DFT results

hydroxylated monoclinic HfO2(-111) surface (2.3 terminal OH/nm², 2.3 bridging OH/nm²), Cl atom (in CH3Cl2Si; bonded to Si; accepting an H bond from O) of reacted SiMeCl3 (split into CH3Cl2Si (on Hf and O) and Cl (on Hf)), adsorbate coverage of 0.76 per nm² | r2SCAN ΔSCF on r2SCAN+rVV10 geometries (remark: its lab check passed, but had no case like this; other products may be lower) | core-level Cl 2p3/2 binding energy (from the vacuum level of the adsorbate-free surface, calibrated to one measured line): 205.18 eV